aqueous [Ru(HO2)3(H2O)3], octahedral, doublet, ligand bound by 3 O, protonated at O ×3; ligand, in any protonation state: peroxide; B3LYP-D4/C-PCM with 12 explicit outer waters; mean bond length from Ru to the ligand's O 1.977 Å; mean bond length from Ru to water 2.135 Å; number of hydrogen bonds donated to the outer waters 6; number of hydrogen bonds accepted from the outer waters 8